Simulation summary

With MACE-MPA-0 (machine-learned potential), we obtain for Y2GaAl in Fm-3m an incompressibility of 65 GPa.

With PET-MAD-S 1.6+D3(BJ) (machine-learned potential), we obtain for Zn3Sb6Se2S in Cm an incompressibility of 38 GPa.

Calculations on Gd2Ru3Pt in R-3m with DFT (PBEsol) yield an incompressibility of 182 GPa.

With DFT (PBEsol), we obtain for 2H delafossite AlAgO2 an incompressibility of 171 GPa.

With PET-OMAD-S (machine-learned potential), we obtain for MgAg2Se4 in I41/a an incompressibility of 51 GPa.

With MACE-MPA-0 (machine-learned potential), we obtain for CuKS in P63/mmc an incompressibility of 36 GPa.

Calculations on CoPt3Si8 in Pm-3m with r2SCAN meta-GGA yield an incompressibility of 177 GPa.

With DFT (PBEsol), we obtain for Al2Ti6O in Fm-3m an incompressibility of 144 GPa.

Calculations on TaPdZn2 in P4/mmm with PET-OMat-S (machine-learned potential) yield an incompressibility of 145 GPa.

Calculations on ZnCd3S2Te2 in P3m1 with PET-MAD-S 1.6 (machine-learned potential) yield an incompressibility of 49 GPa.

With HSE12, we obtain for RbNa4CuO2Se in P4/mmm an incompressibility of 35 GPa.

With MACE-MPA-0 (machine-learned potential), we obtain for Na3KH2O2Cl2 in Pm an incompressibility of 22 GPa.

With r2SCAN meta-GGA, we obtain for NaLiZnSeS in Cm an incompressibility of 40 GPa.

With HSE06+D3(BJ), we obtain for Ga3AlSe8 in P1 an incompressibility of 27 GPa.

With DFT (PBEsol), we obtain for InBa2KBr6 in R3 an incompressibility of 15 GPa.

With DFT (PBEsol), we obtain for Zn2LiRu in Fm-3m an incompressibility of 123 GPa.

Calculations on Au2SiS3 in Cmc21 with rVV10 yield an incompressibility of 27 GPa.

Calculations on NbHfTi2C4 in P4mm with DFT (PBEsol) yield an incompressibility of 273 GPa.

With SevenNet-l3i5+D3(BJ) (machine-learned potential), we obtain for Mg2KBO3Cl2 in R32 an incompressibility of 27 GPa.

With HSE06 hybrid DFT, we obtain for CuNiCaSi2 in I-4m2 an incompressibility of 105 GPa.

Calculations on InZn3LuO6 in R3m with SevenNet-l3i5+D3(BJ) (machine-learned potential) yield an incompressibility of 137 GPa.

Calculations on Pb3CrSeTe3 in R3m with SevenNet-l3i5 (machine-learned potential) yield an incompressibility of 40 GPa.

Calculations on IrCoLaGe2 in I-4m2 with r2SCAN meta-GGA yield an incompressibility of 129 GPa.

With DFT (PBEsol), we obtain for Zn3Cu3Mg2 in Amm2 an incompressibility of 95 GPa.